When Mo thermal ALD on Mo(110) (precursor: Mo(C5H5)2H2, reactant: NH₃) (doses: 10 Pa for 2 s then 100 Pa for 10 s, with 5 s purges) is calculated with a mean-field microkinetic model on r2SCAN+rVV10//rev-vdW-DF2 (worse than guessing on published processes) (remark: this model missed its lab check; the model has no sink for the precursor's carbon, so any that stays limits growth; no growth of Mo, with solid C favoured; that may be false, as this functional puts deposition too far uphill), the net Mo loading per cycle at T = 200 °C is 0.00 atoms/nm², the net Mo loading per cycle at T = 300 °C is 0.00 atoms/nm² and the net Mo loading per cycle at T = 400 °C is 0.011 atoms/nm².